DFT results

K₂YbP₄O₁₂ (I-4, tetragonal) / r²SCAN shifted to the HSE06 gap / RI at 589 nm (polarization ⊥ c) 1.61 / refractive index nc at 589 nm 1.64
SrCa5Br12 (C2/m) / r²SCAN+rVV10 shifted to the HSE06 gap / RI (λ = 589 nm, ⊥ ab plane) 1.78 / refractive index n along [010] at λ = 589 nm 1.82 / na(589 nm) 1.82
Ba3P3O10Cl (Pca21) / r²SCAN shifted to the HSE06 gap / na(589 nm) 1.66 / refractive index n along [010] at λ = 589 nm 1.68 / refractive index nc at 589 nm 1.66
CrZrO₄ (P1, triclinic) / r²SCAN+U shifted to the HSE06 gap / refractive index n for 589 nm light polarised at 31° to the c axis 2.39 / RI at 589 nm (vibration direction 10° from b) 2.51 / refractive index for 589 nm light polarised at an angle of 33° to the a-axis 2.57
C₉H₂₀ClO₃PV (P-1, triclinic) / r²SCAN+rVV10 shifted to the HSE06 gap / refractive index n for 589 nm light polarised at 15° to the c axis 1.63 / refractive index for 589 nm light polarised at an angle of 40° to the a-axis 1.64 / RI at 589 nm (vibration direction 47° from b) 1.68
Li₂GaBS₄ (I-4, tetragonal) / r²SCAN shifted to the HSE06 gap / RI at 589 nm (polarization ⊥ c) 2.29 / refractive index nc at 589 nm 2.30
InV2O6 (C2) / r²SCAN+U shifted to the HSE06 gap / refractive index n for 589 nm light polarised at 23° to the c axis 2.64 / refractive index for 589 nm light polarised at an angle of 24° to the a-axis 3.09 / refractive index n along [010] at λ = 589 nm 3.27
LaPS₄ (P2₁/m, monoclinic) / r²SCAN+rVV10 shifted to the HSE06 gap / refractive index n for 589 nm light polarised at 36° to the c axis 2.42 / refractive index n along [010] at λ = 589 nm 2.46 / refractive index for 589 nm light polarised at an angle of 46° to the a-axis 2.65
C₁₆H₁₈Cl₂N₂O₁₀Pd (P-1, triclinic) / r²SCAN+rVV10 shifted to the HSE06 gap / RI at 589 nm (vibration direction 41° from b) 1.60 / refractive index for 589 nm light polarised at an angle of 45° to the a-axis 1.82 / refractive index n for 589 nm light polarised at 40° to the c axis 1.87
MgSeO₃·2H₂O (P2₁/c, monoclinic) / r²SCAN shifted to the HSE06 gap / refractive index n for 589 nm light polarised at 17° to the c axis 1.64 / refractive index n along [010] at λ = 589 nm 1.69 / refractive index for 589 nm light polarised at an angle of 19° to the a-axis 1.71
MgMo2O5 (Cmcm) / r²SCAN+U shifted to the HSE06 gap / na(589 nm) 2.57 / refractive index n along [010] at λ = 589 nm 2.79 / refractive index nc at 589 nm 2.23
WBrCl₃ (P-1, triclinic) / r²SCAN+U+rVV10 shifted to the HSE06 gap / refractive index n for 589 nm light polarised at 35° to the c axis 2.12 / refractive index for 589 nm light polarised at an angle of 39° to the a-axis 2.47 / RI at 589 nm (vibration direction 50° from b) 2.73
tristrontium diarsenide (Sr₃As₂) (Pnma, orthorhombic) / r²SCAN+rVV10 shifted to the HSE06 gap / na(589 nm) 3.55 / refractive index n along [010] at λ = 589 nm 3.05 / refractive index nc at 589 nm 3.45
Ag5Au3S4 (P1) / r²SCAN shifted to the HSE06 gap / refractive index for 589 nm light polarised at an angle of 51° to the a-axis 3.04 / RI at 589 nm (vibration direction 22° from b) 3.13 / refractive index n for 589 nm light polarised at 32° to the c axis 3.21
Cs3Ho2TmTe6 (C2/m) / r²SCAN+rVV10 shifted to the HSE06 gap / RI (λ = 589 nm, ⊥ ab plane) 2.61 / refractive index n along [010] at λ = 589 nm 2.80 / na(589 nm) 2.80
C₁₀H₁₄F₃NO₃S (P2₁, monoclinic) / r²SCAN+rVV10 shifted to the HSE06 gap / refractive index for 589 nm light polarised at an angle of 37° to the a-axis 1.57 / refractive index n along [010] at λ = 589 nm 1.58 / refractive index n for 589 nm light polarised at 16° to the c axis 1.70
dodecacalcium hepta-aluminate (Ca₁₂Al₁₄O₃₃) (I-4, tetragonal) / r²SCAN shifted to the HSE06 gap / RI at 589 nm (polarization ⊥ c) 1.64 / refractive index nc at 589 nm 1.65 [observed: Ca12Al14O33 (I-43d): refractive index = 1.608 (at 589 nm); Ca12Al14O33 (mayenite, I-43d): refractive index = 1.643 (at 589 nm)]
CaCoF₄ (I4₁/a, tetragonal) / r²SCAN+U shifted to the HSE06 gap / RI at 589 nm (polarization ⊥ c) 1.52 / refractive index nc at 589 nm 1.51
BaAgPS4 (I-4) / r²SCAN+rVV10 shifted to the HSE06 gap / RI at 589 nm (polarization ⊥ c) 2.33 / refractive index nc at 589 nm 2.12
HfZr₂Se₆ (P-3m1, trigonal) / r²SCAN+rVV10 shifted to the HSE06 gap / RI at 589 nm (polarization ⊥ c) 4.66 / refractive index nc at 589 nm 3.81
Ca₂MnO₃ (Immm, orthorhombic) / r²SCAN+U shifted to the HSE06 gap / na(589 nm) 1.94 / refractive index n along [010] at λ = 589 nm 1.95 / refractive index nc at 589 nm 1.93
LiInP₂Se₆ (C2, monoclinic) / r²SCAN+rVV10 shifted to the HSE06 gap / RI (λ = 589 nm, ⊥ ab plane) 2.56 / refractive index n along [010] at λ = 589 nm 3.04 / na(589 nm) 3.04
AmI₃O₉ (P2₁/c, monoclinic) / r²SCAN shifted to the HSE06 gap / refractive index n along [010] at λ = 589 nm 1.94 / refractive index nc at 589 nm 1.97 / refractive index at 589 nm normal to the bc plane 2.03
AgPbF₄ (I4/mcm, tetragonal) / r²SCAN shifted to the HSE06 gap / RI at 589 nm (polarization ⊥ c) 2.14 / refractive index nc at 589 nm 2.23